Computed values

## ScSbSeTe2 (space group C2/m)
optB88-vdW results
remark: doubtful: it includes the strain energy of another functional's geometry
formation energy: -0.8 eV per atom

## TaNi2Cu (space group I4/mmm)
HSE06 results
formation energy: -0.2 eV per atom